Computed values

Calculations on Ni on Si's site in 3C-SiC [F-43m] (charge -1, 3 unpaired electrons, no free-carrier scattering, 1e20 defects/cm³) with PBEsol (partly with r2SCAN force constants) + T-matrix and Boltzmann transport (remark: the same calculation in r2SCAN missed its lab check on dopants that give free carriers; leaves out scattering by the defect's spin or reorientation; may not be converged in the phonon mesh; from a small supercell, whose images affect the defect strongly) yield a lattice thermal conductivity at 300 K (with only the defect's mass change) of 293 W/(m K). With HSE06 (partly with r2SCAN force constants) + T-matrix and Boltzmann transport, we obtain for an iron-on-gallium substitution in α-Ga2O3 (uncharged, 5 unpaired electrons per defect, mean over crystal directions) (remark: the same calculation in r2SCAN missed its lab check; leaves out scattering by the defect's spin or reorientation) a lattice thermal conductivity at 300 K (1e17 defects/cm³) of 14.7 W/(m K), a lattice thermal conductivity at 300 K (1e18 defects/cm³) of 14.7 W/(m K), a lattice thermal conductivity at 300 K (1e19 defects/cm³) of 14.7 W/(m K), a lattice thermal conductivity at 300 K (1e20 defects/cm³) of 14.6 W/(m K) and a lattice thermal conductivity at 300 K (1e21 defects/cm³) of 14.0 W/(m K). Calculations on a fluorine-on-arsenic substitution in B3 AlAs (1×10²⁰ cm⁻³ defects in the +2 charge state, F displaced from the lattice site on relaxation, without phonon–carrier scattering) with r2SCAN + T-matrix and Boltzmann transport (remark: this method missed its lab check on dopants that give free carriers) yield a lattice thermal conductivity at 300 K (with only the defect's mass change) of 60.9 W/(m K). With r2SCAN + T-matrix and Boltzmann transport, we obtain for a magnesium-on-beryllium substitution in wurtzite BeO [P63mc] (defect charge -2, conc. 1E20 cm-3, w/o free-carrier scattering, directional avg.) (remark: this method missed its lab check on dopants that give free carriers) a lattice thermal conductivity at 300 K (with only the defect's mass change) of 242 W/(m K). With r2SCAN + T-matrix and Boltzmann transport, we obtain for a substitutional iridium impurity in diamond (C) (N_defect = 1e20 cm^-3, charge state +1, free-carrier scattering omitted) (remark: this method missed its lab check on dopants that give free carriers) a lattice thermal conductivity at 300 K (free paths limited by boundaries to 20 nm) of 63.7 W/(m K), a lattice thermal conductivity at 300 K (free paths limited by boundaries to 100 nm) of 177 W/(m K) and a lattice thermal conductivity at 300 K (free paths limited by boundaries to 1000 nm) of 337 W/(m K). With r2SCAN + T-matrix and Boltzmann transport, we obtain for a lead-on-aluminum substitution in alpha-Al2O3 (N_defect = 1e20 cm^-3, charge state +1, free-carrier scattering omitted) (remark: this method missed its lab check on dopants that give free carriers; the defect's scattering is probably a little low; may not be converged in the phonon mesh) a lattice thermal conductivity at 300 K (perpendicular to c) of 25.4 W/(m K) and a lattice thermal conductivity at 300 K (along c) of 26.5 W/(m K). With PBEsol (partly with r2SCAN force constants) + T-matrix and Boltzmann transport, we obtain for a vacancy on O's site in ZnInGaO4 [R3m] (ordered model, (1 Zn + 3 In)-coordinated O site, charge +2, no free-carrier scattering, 1e20 defects/cm³) (remark: the same calculation in r2SCAN missed its lab check on dopants that give free carriers; the defect's scattering is probably a little low; the real, disordered material conducts heat much less well; a lower structure may have been missed; this charge state may not be the stable one) a lattice thermal conductivity at 300 K (perpendicular to c) of 20.5 W/(m K) and a lattice thermal conductivity at 300 K (along c) of 15.7 W/(m K). Calculations on a nitrogen-on-oxygen substitution in bixbyite In2O3 (charge-neutral, 1 unpaired spin) with HSE06 (partly with r2SCAN force constants) + T-matrix and Boltzmann transport (remark: the same calculation in r2SCAN missed its lab check; leaves out scattering by the defect's spin or reorientation) yield a lattice thermal conductivity at 300 K (1e17 defects/cm³) of 12.8 W/(m K), a lattice thermal conductivity at 300 K (1e18 defects/cm³) of 12.7 W/(m K), a lattice thermal conductivity at 300 K (1e19 defects/cm³) of 12.7 W/(m K), a lattice thermal conductivity at 300 K (1e20 defects/cm³) of 12.1 W/(m K) and a lattice thermal conductivity at 300 K (1e21 defects/cm³) of 9.41 W/(m K).